DFT results

With r2SCAN meta-GGA, we obtain for melilite-type dicalcium magnesium disilicate a field gradient Vzz (Ca) of -2.91 ×10²¹ V/m², a field gradient's asymmetry (Ca) of 0.42, a quadrupole coupling size (Ca) of 2.87 MHz, a highest NQR line (Ca) of 0.604 MHz, a field gradient Vzz (Mg) of 0.46 ×10²¹ V/m² and a field gradient's asymmetry (Mg) of 0.00.
With r2SCAN meta-GGA, we obtain for monoclinic Li$_{4}$InTaO$_{6}$ (space group C2) a field gradient Vzz (In) of 3.41 ×10²¹ V/m², a field gradient's asymmetry (In) of 0.48, a quadrupole coupling size (In) of 63.6 MHz, a highest NQR line (In) of 10.4 MHz, a field gradient Vzz (Ta) of -3.56 ×10²¹ V/m² and a field gradient's asymmetry (Ta) of 0.08.